Simulation summary

At the r²SCAN level, an O atom (bonded to 1 Ga and 3 Zn; 2.87 Å from the defect) at an O vacancy holding one H (charge -1; as H on metal; the missing O was bonded to 1 In, 1 Ga and 1 Zn; nearest metals Ga at 1.8 Å, Zn at 2.1 Å, In at 2.3 Å, Zn at 2.9 Å and Zn at 3.2 Å) in reduced-density amorphous InGaZnO4 (ρ = 5.24 g cm⁻³) (remark: not checked against measurements; a learned potential made the glass; it may ionize in a larger cell; metals trap two of the electrons, and in HSE06 such forms are almost never as stable as charge +1; without the cell's charged background, about 0.2 eV higher per unit of positive charge; with the core hole its sign may differ) shows an initial-state chemical shift of the O 1s binding energy from its mean in the defect-free film of 0.81 eV and an O 1s binding energy shift in the initial-state approximation, relative to the same atom without the defect of 0.41 eV.

According to r²SCAN, an O atom (bonded to 1 In, 1 Ga and 2 Zn; 3.29 Å from the defect) at an O vacancy holding one H (charge +1; as H on metal; the missing O was bonded to 1 In and 3 Zn; nearest metals Zn at 1.8 Å, In at 2.1 Å, Zn at 2.4 Å, Zn at 2.4 Å and In at 3.6 Å) in amorphous oxide with a metal composition of In:Ga:Zn = 5:1:6 (remark: not checked against measurements; a learned potential made the glass; without the cell's charged background, about 0.2 eV higher per unit of positive charge; with the core hole its sign may differ) has an initial-state chemical shift of the O 1s binding energy from its mean in the defect-free film of 0.25 eV and an O 1s binding energy shift in the initial-state approximation, relative to the same atom without the defect of 0.06 eV.

At the r²SCAN level, an O atom (bonded to 2 In and 2 Zn; 2.76 Å from the defect) at an O vacancy holding one H (charge -1; as H on metal; the missing O was bonded to 2 In and 2 Zn; nearest metals Zn at 1.5 Å, In at 2.1 Å, In at 2.2 Å, Zn at 2.4 Å and In at 3.4 Å) in amorphous In-Ga-Zn oxide (In:Ga:Zn = 2:1:1) (remark: not checked against measurements; a learned potential made the glass; it may ionize in a larger cell; metals trap two of the electrons, and in HSE06 such forms are almost never as stable as charge +1; without the cell's charged background, about 0.2 eV higher per unit of positive charge; with the core hole its sign may differ) shows an initial-state chemical shift of the O 1s binding energy from its mean in the defect-free film of 0.44 eV and an O 1s binding energy shift in the initial-state approximation, relative to the same atom without the defect of 0.17 eV.

According to r²SCAN, an O atom (neighbours Zn at 2.04 Å (which has 4 O), In at 2.16 Å (5 O), In at 2.25 Å (5 O), In at 2.27 Å (6 O); 2.88 Å from the defect) at an O vacancy (charge 0; the missing O was bonded to 2 In and 2 Ga; nearest metals Ga at 1.5 Å, Ga at 1.9 Å, In at 2.4 Å, In at 2.5 Å and Zn at 3.5 Å) in amorphous oxide with a metal composition of In:Ga:Zn = 4:2:3 (remark: not checked against measurements; a learned potential made the glass; it may ionize in a larger cell; with the core hole its sign may differ) has an initial-state chemical shift of the O 1s binding energy from its mean in the defect-free film of 0.18 eV and an O 1s binding energy shift in the initial-state approximation, relative to the same atom without the defect of 0.26 eV.

According to r²SCAN, an O atom (bonded to 1 In and 2 Zn; 3.92 Å from the defect) at interstitial H (charge +1; as a hydroxyl; nearest metals In at 2.5 Å, In at 2.7 Å, In at 2.7 Å, Zn at 2.8 Å and Zn at 2.9 Å) in amorphous ternary oxide containing indium and zinc in a mole ratio of 1 to 1 (remark: not checked against measurements; a learned potential made the glass; includes a lasting rearrangement of the glass; without the cell's charged background, about 0.2 eV higher per unit of positive charge; with the core hole its sign may differ) has an initial-state chemical shift of the O 1s binding energy from its mean in the defect-free film of -0.39 eV and an O 1s binding energy shift in the initial-state approximation, relative to the same atom without the defect of -0.04 eV.

At the r²SCAN level, an O atom (bonded to 2 In and 2 Zn; 3.10 Å from the defect) at interstitial H (charge -1; as a hydroxyl; nearest metals Zn at 2.1 Å, In at 2.5 Å, In at 2.5 Å, In at 2.6 Å and In at 3.2 Å) in amorphous ternary oxide containing indium and zinc in a mole ratio of 5 to 1 (remark: not checked against measurements; a learned potential made the glass; it may ionize in a larger cell; metals trap two of the electrons, and in HSE06 such forms are almost never as stable as charge +1; without the cell's charged background, about 0.2 eV higher per unit of positive charge; with the core hole its sign may differ) shows an initial-state chemical shift of the O 1s binding energy from its mean in the defect-free film of -0.11 eV and an O 1s binding energy shift in the initial-state approximation, relative to the same atom without the defect of 0.01 eV.

At the r²SCAN level, an O atom (bonded to 2 In, 1 Ga and 1 Zn; 3.10 Å from the defect) at an O vacancy holding two H (charge 0; as two H on metals; the missing O was bonded to 3 In; nearest metals In at 2.1 Å, In at 2.1 Å, In at 2.1 Å, Ga at 3.2 Å and Zn at 3.7 Å) in amorphous oxide with a metal composition of In:Ga:Zn = 1:2:1 (remark: not checked against measurements; a learned potential made the glass; with the core hole its sign may differ) shows an initial-state chemical shift of the O 1s binding energy from its mean in the defect-free film of 0.02 eV and an O 1s binding energy shift in the initial-state approximation, relative to the same atom without the defect of -0.07 eV.

According to r²SCAN, an O atom (bonded to 4 In; 2.18 Å from the defect) at interstitial H (charge -1; as a hydroxyl; nearest metals Zn at 2.3 Å, Zn at 2.5 Å, In at 2.7 Å, In at 2.9 Å and In at 2.9 Å) in amorphous ternary oxide containing indium and zinc in a mole ratio of 2 to 1 (remark: not checked against measurements; a learned potential made the glass; it may ionize in a larger cell; metals trap two of the electrons, and in HSE06 such forms are almost never as stable as charge +1; includes a lasting rearrangement of the glass; without the cell's charged background, about 0.2 eV higher per unit of positive charge; with the core hole its sign may differ) has an initial-state chemical shift of the O 1s binding energy from its mean in the defect-free film of 0.06 eV and an O 1s binding energy shift in the initial-state approximation, relative to the same atom without the defect of -0.04 eV.

At the r²SCAN level, an O atom (bonded to 2 In and 1 Ga; to 3 In and 1 Ga without the defect; 2.19 Å from the defect) at an O vacancy (charge +2; the missing O was bonded to 2 In and 1 Ga; nearest metals In at 2.2 Å, In at 2.2 Å, Ga at 2.3 Å, Ga at 3.5 Å and Ga at 3.5 Å) in amorphous ternary oxide containing indium and gallium in a mole ratio of 1 to 1 (remark: not checked against measurements; a learned potential made the glass; without the cell's charged background, about 0.2 eV higher per unit of positive charge; with the core hole its sign may differ) shows an initial-state chemical shift of the O 1s binding energy from its mean in the defect-free film of 0.22 eV and an O 1s binding energy shift in the initial-state approximation, relative to the same atom without the defect of 0.24 eV.

At the r²SCAN level, an O atom (bonded to 2 In and 2 Zn; 3.85 Å from the defect) at an O vacancy (charge +2; the missing O was bonded to 3 In; nearest metals In at 2.1 Å, In at 2.2 Å, In at 2.6 Å, In at 2.7 Å and Zn at 3.6 Å) in amorphous oxide with a metal composition of In:Ga:Zn = 3:1:2 (remark: not checked against measurements; a learned potential made the glass; without the cell's charged background, about 0.2 eV higher per unit of positive charge; with the core hole its sign may differ) shows an initial-state chemical shift of the O 1s binding energy from its mean in the defect-free film of 0.41 eV and an O 1s binding energy shift in the initial-state approximation, relative to the same atom without the defect of 0.39 eV.

At the r²SCAN level, an O atom (bonded to 4 In; 2.55 Å from the defect) at an O vacancy holding one H (charge +1; as H on metal; the missing O was bonded to 1 In and 2 Zn; nearest metals Zn at 1.9 Å, In at 2.0 Å, Zn at 2.0 Å, In at 3.2 Å and Zn at 3.3 Å) in amorphous ternary oxide containing indium and zinc in a mole ratio of 1 to 2 (remark: not checked against measurements; a learned potential made the glass; without the cell's charged background, about 0.2 eV higher per unit of positive charge; with the core hole its sign may differ) shows an initial-state chemical shift of the O 1s binding energy from its mean in the defect-free film of 0.12 eV and an O 1s binding energy shift in the initial-state approximation, relative to the same atom without the defect of 0.07 eV.

According to r²SCAN, an O atom (bonded to 2 In and 2 Zn; 2.71 Å from the defect) at interstitial H (charge -1; as a hydroxyl; nearest metals Zn at 2.3 Å, Zn at 2.4 Å, Zn at 2.4 Å, Zn at 2.5 Å and In at 2.8 Å) in amorphous ternary oxide containing indium and zinc in a mole ratio of 1 to 5 (remark: not checked against measurements; a learned potential made the glass; it may ionize in a larger cell; metals trap two of the electrons, and in HSE06 such forms are almost never as stable as charge +1; without the cell's charged background, about 0.2 eV higher per unit of positive charge; with the core hole its sign may differ) has an initial-state chemical shift of the O 1s binding energy from its mean in the defect-free film of 0.02 eV and an O 1s binding energy shift in the initial-state approximation, relative to the same atom without the defect of -0.17 eV.

At the r²SCAN level, an O atom (bonded to 1 In, 1 Ga and 1 Zn; to 1 In, 1 Ga and 2 Zn without the defect; 2.39 Å from the defect) at an O vacancy (charge +2; the missing O was bonded to 2 In, 1 Ga and 1 Zn; nearest metals In at 2.1 Å, Ga at 2.2 Å, Zn at 2.5 Å, Zn at 3.6 Å and In at 3.6 Å) in amorphous oxide with a metal composition of In:Ga:Zn = 1:3:2 (remark: not checked against measurements; a learned potential made the glass; without the cell's charged background, about 0.2 eV higher per unit of positive charge; with the core hole its sign may differ) shows an initial-state chemical shift of the O 1s binding energy from its mean in the defect-free film of -0.02 eV and an O 1s binding energy shift in the initial-state approximation, relative to the same atom without the defect of 0.51 eV.